Simulation summary

SrSe2 (space group C2/c) by PET-MAD-S 1.6 (machine-learned potential) => mean lattice thermal conductivity at 300 K 1.656 W/(m K), mean lattice thermal conductivity at 300 K with a single isotope of each element 1.668 W/(m K)
tetragonal Be₂SSe (space group P4̄m2, No. 115) by PET-OMAD-S+D3(BJ) (machine-learned potential) => mean lattice thermal conductivity at 300 K 105.7 W/(m K), lattice thermal conductivity across the c axis at 300 K 119.8 W/(m K), lattice thermal conductivity along the c axis at 300 K 77.42 W/(m K), mean lattice thermal conductivity at 300 K with a single isotope of each element 146.5 W/(m K)
hexagonal Al₂GaN₃ (space group P6₃mc, No. 186), at 12 GPa by PET-OMat-S (machine-learned potential) => mean lattice thermal conductivity at 300 K 169.4 W/(m K), lattice thermal conductivity across the c axis at 300 K 199.4 W/(m K), lattice thermal conductivity along the c axis at 300 K 109.5 W/(m K), mean lattice thermal conductivity at 300 K with a single isotope of each element 180.2 W/(m K)
tetragonal AlAs₃B₂ (space group I4̄m2, No. 119), at 5 GPa by DFT (r2SCAN) (remark: doubtful: two programs disagree under PBEsol) => mean lattice thermal conductivity at 300 K 106.9 W/(m K), lattice thermal conductivity along the c axis at 300 K 72.46 W/(m K), mean lattice thermal conductivity at 300 K with a single isotope of each element 108.9 W/(m K)